## initially unpassivated tungsten (110) surface with iodine adsorbed to an areal density of 7.1 atoms/nm², reaction HI(g) → I(surface) + 1/2 H2(g), 0.85 nm² cell
rev-vdW-DF2//r2SCAN+rVV10 results
remark: r2SCAN+rVV10 missed its lab check
mean ΔE_rxn from zero up to this coverage: -2.10 eV

## fluorinated monoclinic HfO2 (001) surface with 7.6 F in bridging sites per nm², after 5.7 HF per nm² adsorbed, reaction HF(g) → HF(surface, split or whole), 1.05 nm² cell
HSE06//r2SCAN+rVV10 results
remark: not checked against measurements; a rebuilt layer, which a real surface needn't reach; the starting surface has a lower form
mean ΔE_rxn from zero up to this coverage: -1.26 eV
average reaction energy from 3.8 per nm² to this coverage: -0.89 eV

## bare buckled-dimer Ge(100), p(2×2) cell, following sulfur adsorption to 6.3 × 10¹⁴ cm⁻², reaction H2S(g) → S(surface) + H2(g), 1.28 nm² cell
RPBE//r2SCAN+rVV10 results
remark: r2SCAN+rVV10 missed its lab check on metals; a rebuilt layer, which a real surface needn't reach
mean ΔE_rxn from zero up to this coverage: -0.60 eV

## 4H polytype SiC(11-20), adsorbed Br coverage 3.7 nm⁻² on the initially clean surface, reaction HBr(g) → Br(surface) + 1/2 H2(g), 1.07 nm² cell
RPBE//r2SCAN+rVV10 results
remark: r2SCAN+rVV10 missed its lab check on metals
mean ΔE_rxn from zero up to this coverage: -0.87 eV